Computed values

r2SCAN predicts that an O atom (bonded to 2 In and 1 Ga; 3.83 Å from the defect) at an O vacancy holding one H (charge -1; as H on metal; the missing O was bonded to 1 In and 2 Ga; nearest metals Ga at 1.6 Å, In at 1.7 Å, Ga at 2.1 Å, In at 3.5 Å and In at 3.6 Å) in amorphous multicomponent oxide with In, Ga and Zn cations in a mole ratio of 4:1:1 (remark: such values missed their lab check; a learned potential made the glass; it may ionize in a larger cell; metals trap two of the electrons, and in HSE06 such forms are almost never as stable as charge +1) has a ¹⁷O C_Q of 5.01 MHz and an electric field gradient asymmetry parameter of 0.80.
r2SCAN+rVV10 gives the reaction As-Se + H2 → As-H + H-Se of one molecule with one As-Se bond in amorphous As2Se3 (at one 2.52 Å bond picked for a low product, with the attacked As bonded to 3 Se, and the leaving Se to 2 As at an angle of 87° to the bond, before the molecule comes) (remark: a learned potential made the glass) a Bader atomic charge Q of the attacked arsenic centre of 0.54 e and a net Bader charge on the departing Se of -0.42 e.
PBEsol gives w-Zn0.67Mg0.33O with 4.17% Zr and 4.17% compensating vacancies on the cation sublattice (stress-free, single Zn28Mg16Zr2O48 special quasirandom structure, lowest-barrier path found without constraints for polarization reversal in 48 formula units) (remark: not checked against measurements) a polarization reversal barrier of 20.0 meV per formula unit.
RPBE//rev-vdW-DF2 gives MoBr4* + SiI3* → MoBr3* + SiBrI3* on Mo5Si3(110) (Si termination) (remark: this method puts whole depositions too far uphill) an energy of reaction with all species adsorbed separately of -1.73 eV.
r2SCAN+rVV10 predicts that one Pb atom on free-standing monolayer 1H-MoS2 with Re in place of one Mo (where it lands) (remark: the spin state depends on the k-mesh) has a Pb magnetic moment (Hirshfeld) of 1.30 μ_B and a spin moment of the whole cell (N↑ − N↓) of 3 μ_B.
HSE06 gives Ga replacing Si near the interface of an amorphous SiO2 layer on amorphous InGaZnO4 (site in the amorphous SiO2 film, 0.3 Å off interface 2, CN = 4 (O)) (remark: one site in one model; this method missed its lab check) an isotropic 17O hyperfine splitting constant of the atom bearing the most spin density, in the 0 charge state of -60.3 MHz.
r2SCAN on HSE06 geometries predicts that Mg_B–Mg_B in cubic boron nitride (charge 0, spin 1, about C2v symmetry, nucleus: B with 4 N at 1.50 to 1.63 Å, 3.44 Å from the atom with the most spin, mean of 2 alike) (remark: probably depends on the cell's size) has a CQ(¹¹B) of -0.69 MHz and a local spin population from Voronoi analysis of -0.002 electrons.
HSE06 on r2SCAN geometries gives a Ga atom (neighbours O at 1.90, 1.91, 1.94, 1.94 and 1.94 Å; nearest metal Ga at 2.88 Å; 2.41 Å from the defect) at interstitial H (charge +1; as a hydroxyl; nearest metals Zn at 2.3 Å, Ga at 2.4 Å, Ga at 2.9 Å, Zn at 3.0 Å and Ga at 3.1 Å) in amorphous ternary oxide containing gallium and zinc in a mole ratio of 2 to 1 (remark: such values missed their lab check; a learned potential made the glass; includes a lasting rearrangement of the glass) a C_Q (e²qQ/h) of ⁷¹Ga of -13.2 MHz and an electric field gradient asymmetry parameter of 0.76.
dielectric-dependent range-separated hybrid r2SCAN gives an adatom of Al on free-standing monolayer GeSe (puckered) an upper limit of the stable charge-state range of 1 e and a lowest accessible stable charge state q of -1 e.
r2SCAN+rVV10 predicts that the band of the rock of CH2 bonded to two C (mixed with the rock of CH3 bonded to C; one mode per cell) at the reacting site before the step O-H* + O-Ru(EtCp)* → (O)2Ru* + EtCpH (earlier: Ru(EtCp)(dmpd) binds at O-H and loses dmpd as Hdmpd; dmpd = 2,4-dimethylpentadienyl) on amorphous SiO2 with 4.1 OH per nm² (1.5 nm² cell) (remark: not checked against measurements; one small patch, and a learned potential made the glass) has an IR band intensity per simulation cell (electric field along the surface normal) of 0.0 km/mol.
optB88-vdW//rev-vdW-DF2 predicts that the reaction Al(dmap)(CH3)* → Al(dmap)* + CH3* on Al/Cu-terminated θ-CuAl2(101) (dmap: 1-dimethylamino-2-propoxide) (remark: this method puts whole depositions too far uphill) has an energy of reaction with all species adsorbed separately of 0.29 eV.
HSE06 on r2SCAN geometries predicts that an O atom (bonded to 2 Ga and 1 Zn; 3.99 Å from the defect) at an O vacancy holding one H (charge +1; as H on metal; the missing O was bonded to 3 Ga; nearest metals Ga at 1.8 Å, Ga at 2.0 Å, Ga at 2.5 Å, Ga at 3.4 Å and In at 3.6 Å) in amorphous multicomponent oxide with In, Ga and Zn cations in a mole ratio of 1:4:1 (remark: such values missed their lab check; a learned potential made the glass) has a ¹⁷O C_Q of 5.83 MHz.
LAK on r2SCAN geometries gives a Ga atom (bonded to 4 O; 3.74 Å from the defect) at interstitial H (charge -1; as H on metal; nearest metals Zn at 1.7 Å, Ga at 1.8 Å, Ga at 2.7 Å, Zn at 2.8 Å and Zn at 3.0 Å) in amorphous ternary oxide containing gallium and zinc in a mole ratio of 1 to 2 (remark: such values missed their lab check; a learned potential made the glass; usually not the lowest form at this charge; includes a lasting rearrangement of the glass; the sign means little, as η is near 1) a C_Q (e²qQ/h) of ⁷¹Ga of 14.4 MHz.
LC-ωPBE-D3(BJ)/SMD//B3LYP-D4 predicts that the aqueous cleavage of the Si-O bond of Si(OH)F2-OSiH3 (a cluster model of SiO2) by HF (2 further explicit waters, etchant at 1 mol/L, associative path) (remark: this method missed its lab check) has a free energy of activation ΔG_act (25 °C, max. rise from reactants or any prior minimum) of 41.3 kJ mol⁻¹ and a log10 k (Eyring, per bond, k in s⁻¹, 25 °C, 1 M etchant) of 5.6.
LDA predicts that rutile TiO2 with 1 Sc for Ti and 1 Sb for Ti in 16 formula units (lowest arrangement found, stress-free, space group Fmmm) (remark: not checked against measurements) has a calculated E_gap of 1.9 eV.
r2SCAN+rVV10 predicts that Sb/Ti(0001) (single adatom) (remark: this method missed its lab check on barriers) has an adatom migration barrier for hopping in the most favourable direction of 0.100 eV.
PBEsol predicts that diffusion of the Ti self-interstitial along the coincidence interface of C54 TiSi2(001) with N-terminated wurtzite AlN(000-1) (lattice-matched with 4:9 surface cells at a relative rotation of 0.1°, AlN lattice strained 2.5% and 1.9%, lattice parameters ordered a < b < c) (remark: the same calculation in r2SCAN missed its lab check; an idealized interface; the defect's lowest form includes an antisite, and might come apart) has a [110] migration barrier of 1.24 eV and an Em (in-plane, ⊥ [110]) of 1.24 eV.
r2SCAN+rVV10 gives the band of the rock of CH3 bonded to N (the highest in wavenumber of 3 such; 2 modes per cell) at the reacting site after the step SiMe2(NMe2)2 → SiMe2(NMe2)* + NMe2* on bare monoclinic HfO2(-111) (1.3 nm² cell) (remark: not checked against measurements; the product may have lower forms) an IR band intensity per simulation cell (electric field along the surface normal) of 25 km/mol.
r2SCAN+rVV10//rev-vdW-DF2 predicts that MoI4 adsorbate on tetragonal MoSi2(112) (Si termination) precovered with CH3 at 6.5 nm⁻² (lateral cell area: 1.24 nm²) (remark: the same calculation in rev-vdW-DF2 missed its lab check on clean surfaces; the surface itself rearranges; an adsorbed state may be short-lived; it may split as it lands; the layer has a lower arrangement that the search missed; may include a further rebuilding of the surface; it binds differently on the clean surface) has an adsorption energy penalty vs. the clean surface (positive = weaker binding) of 2.96 eV.
PBE0-D3(BJ) on r2SCAN+rVV10 geometries gives the reaction Si-H + NH3 → Si-NH2 + H2 of one molecule with one Si-H bond in a-Si:H supercell of composition H12Si108 (hydrogen atomic fraction 10%) (single Si–H bond (1.5 Å) chosen for a low TS energy, attacked Si with neighbours H at 1.50, Si at 2.35, Si at 2.36, Si at 2.38 Å, leaving H with 1 Si neighbours) (remark: not checked against measurements; a learned potential made the glass; other bonds change too; some cells of the glass have a lower form) a pre-reactive complex energy relative to the separated reactants (free molecule and empty glass) of -1.35 eV.
ωB97X-D3(BJ) gives gaseous IrH(GeH3)Cp(CO) a dipole moment of 4.03 D.
HSE06 predicts that interstitial O near the interface of amorphous ZrO2 on amorphous SiO2 (0.8 Å into the amorphous ZrO2 from interface 1, bonded to 2 O at charge +2, bonded to 3 Zr at charge -2) (remark: one site in one model; its depth differs with its charge; this method missed its lab check) has an isotropic 17O hyperfine splitting constant of the atom bearing the most spin density, in the +1 charge state of -55.5 MHz.
PW6B95-D3(BJ)//ωB97X-D3(BJ) gives Ir(Me-amd)(CO)2(g) + NH2(g) → Ir(CH3NC(CH3)NCH2)(CO)2(g) + NH3(g) (Me-amd: N,N'-dimethylacetamidinate) (remark: the same calculation in ωB97M-V missed its lab check on activation energies) a ΔH‡ (298 K, doublet path, vs. separated reactants) of -23.4 kJ mol⁻¹.
PBEsol on HSE06 geometries gives V_Al–Hf_Al in sapphire (alumina) (charge -1, spin 1/2, about C1 symmetry, nucleus: Hf with 6 O at 1.89 to 2.23 Å, part of the defect, 7.06 Å from the atom with the most spin) a local spin population from Voronoi analysis of 0.000 electrons.